{"formula": "CNbSnV", "sg": "P-6m2, #187", "case": "(11-20) face, t_film = 7.9 Å", "xc": "DFT (PBEsol)", "electronic DOS in a window of about ±0.2 eV centered on the Fermi energy [states/eV per atom]": 0.796}
{"formula": "AgCu", "sg": "R-3m, #166", "case": "(11-20) face, t_film = 4.1 Å", "xc": "rMS-RPBEl", "electronic DOS in a window of about ±0.2 eV centered on the Fermi energy [states/eV per atom]": 0.298}
{"formula": "Mg3Y2", "sg": "P4/mmm, #123", "case": "(110) face, t_film = 7.9 Å", "xc": "r2SCAN+D3(BJ)-ATM", "electronic DOS in a window of about ±0.2 eV centered on the Fermi energy [states/eV per atom]": 1.000}
{"formula": "Au4Ga2Y3", "sg": "C2/m, #12", "case": "(110) face, t_film = 8.2 Å", "xc": "DFT (r2SCAN)", "electronic DOS in a window of about ±0.2 eV centered on the Fermi energy [states/eV per atom]": 0.601}
{"formula": "AlAu2Ca", "sg": "Pnma, #62", "case": "(100) face, t_film = 11.2 Å", "xc": "r2SCAN+SOC", "electronic DOS in a window of about ±0.2 eV centered on the Fermi energy [states/eV per atom]": 0.440}
{"formula": "Ga2MgPt2Zn2", "sg": "R-3m, #166", "case": "(11-20) face, t_film = 8.6 Å", "xc": "DFT (r2SCAN)", "electronic DOS in a window of about ±0.2 eV centered on the Fermi energy [states/eV per atom]": 0.341}
{"formula": "Rh6ScZr5", "sg": "Cmmm, #65", "case": "(010) face, t_film = 13.8 Å", "xc": "hybrid DFT (HSE06)", "electronic DOS in a window of about ±0.2 eV centered on the Fermi energy [states/eV per atom]": 0.470}
{"formula": "V2Sn", "sg": "I4/mmm", "case": "(110) surface, 9.1 Å film", "xc": "DFT (LDA)", "electronic DOS in a window of about ±0.2 eV centered on the Fermi energy [states/eV per atom]": 1.286}
{"formula": "PtInF6", "sg": "C2/m", "xc": "rVV10", "remark": "doubtful: the average over energy may be far from the value at the Fermi level itself, and can even change the other way", "electronic DOS in a window of about ±0.2 eV centered on the Fermi energy [states/eV per atom]": 0.592}
{"formula": "MnPt3Sb8", "sg": "R-3, #148", "case": "(0001) face, t_film = 3.7 Å", "xc": "DFT (PBEsol)", "remark": "not the ground state; doubtful", "electronic DOS in a window of about ±0.2 eV centered on the Fermi energy [states/eV per atom]": 0.435}
{"formula": "NbS2", "sg": "R-3m", "case": "sheet, 4 layers", "xc": "rev-vdW-DF2", "electronic DOS in a window of about ±0.2 eV centered on the Fermi energy [states/eV per atom]": 0.610}
{"formula": "IrV3", "sg": "Fm-3m, #225", "case": "(110) face, t_film = 10.5 Å", "xc": "vdW-DF-cx", "electronic DOS in a window of about ±0.2 eV centered on the Fermi energy [states/eV per atom]": 0.954}
{"formula": "PtRhW", "sg": "Imm2, #44", "case": "(100) face, t_film = 4.1 Å", "xc": "r2SCAN+SOC", "electronic DOS in a window of about ±0.2 eV centered on the Fermi energy [states/eV per atom]": 0.889}
{"formula": "V4WRu", "sg": "Cmmm", "case": "(100) surface, 4.2 Å film", "xc": "TM", "electronic DOS in a window of about ±0.2 eV centered on the Fermi energy [states/eV per atom]": 1.447}
{"formula": "BP2Ti6", "sg": "P-62m, #189", "case": "(10-10) face, t_film = 16.9 Å", "xc": "DFT (r2SCAN)", "electronic DOS in a window of about ±0.2 eV centered on the Fermi energy [states/eV per atom]": 0.756}
{"formula": "MoS2Te2Zr", "sg": "Cm, #8", "case": "two-dimensional crystal, thickness of 2 layers", "xc": "r2SCAN+rVV10", "electronic DOS in a window of about ±0.2 eV centered on the Fermi energy [states/eV per atom]": 0.683}